First-principles data

According to r2SCAN+rVV10, the PtGa<sub>15</sub>Ge<sub>4</sub>Sb<sub>8</sub>Te<sub>4</sub> (311) surface (No. 8) has a surface energy of 0.7 J/m2.